First-principles data

V4N (space group Pm-3m) (with the lattice vectors of Mn4N) was studied in r2SCAN+SOC, where its DOS within ~0.2 eV of EF equals 0.975 states/eV per atom.

Within r2SCAN meta-GGA, VWZn (space group P3m1) ((11-20)-plane biaxial strain: -1%) is found to have a DOS within ~0.2 eV of EF of 0.678 states/eV per atom, an average electron speed at the Fermi level of 3.161 10⁵ m/s, a strain energy per atom of 3.489 meV atom⁻¹ and an average in-plane stress (tensile positive) of -4.152 GPa.

CaAuGa6 (space group P4/mmm) (at a pressure of 10 GPa) was studied in DFT (PBEsol), where its DOS within ~0.2 eV of EF equals 0.213 states/eV per atom.

Ag2Si3 (space group P63/mmc) was studied in DFT (PBEsol), where its DOS within ~0.2 eV of EF equals 0.362 states/eV per atom.

HfW3C2N2 (space group C2/m) was studied in r2SCAN meta-GGA, where its DOS within ~0.2 eV of EF equals 0.198 states/eV per atom.

Within DFT (PBEsol), La2TiN2Te2 (space group I4/mmm) is found to have a DOS within ~0.2 eV of EF of 0.068 states/eV per atom.

Within DFT (PBEsol), Zr4N5 (space group I4/m) (+1.6% equibiaxial strain in (001), other strain components zero) is found to have a DOS within ~0.2 eV of EF of 0.202 states/eV per atom, a strain energy per atom of 8.379 meV atom⁻¹ and an average in-plane stress (tensile positive) of 6.449 GPa.

Within vdW-DF-cx, SrWAs3 (space group C2/m) is found to have a DOS within ~0.2 eV of EF of 0.429 states/eV per atom.

Within r2SCAN+D3(BJ), SnZrSe2Te2 (space group Cm) is found to have a DOS within ~0.2 eV of EF of 0.240 states/eV per atom.

Within DFT-LDA, hcp Ni (space group P63/mmc) (-3% equibiaxial strain in (10-10), other strain components zero) is found to have a DOS within ~0.2 eV of EF of 1.844 states/eV per atom, an average electron speed at the Fermi level of 2.054 10⁵ m/s, a near-EF spin polarization of -81.48 %, a largest atomic spin magnetic moment of 0.596 Bohr magnetons, a strain energy per atom of 36.85 meV atom⁻¹ and an average in-plane stress (tensile positive) of -20.77 GPa. When unstrained Ni (fcc, Fm-3m) is measured, the ordered moment is 0.6 μB (for Ni, 0 K, neutron diffraction).

Within DFT-LDA, HfTiMoPd (space group P4mm) is found to have a DOS within ~0.2 eV of EF of 0.677 states/eV per atom and an average electron speed at the Fermi level of 3.620 10⁵ m/s.

PtNi4Al5 (space group P4/m) ((001)-plane biaxial strain: -3%) was studied in DFT (PBEsol), where its DOS within ~0.2 eV of EF equals 0.398 states/eV per atom, its strain energy per atom equals 7.603 meV atom⁻¹ and its average in-plane stress (tensile positive) equals -2.617 GPa.